According to r²SCAN+rVV10, the (001) facet of HgKS [C2/m] (7.1 Å thick film) has a VBM depth below vacuum of 3.3 eV.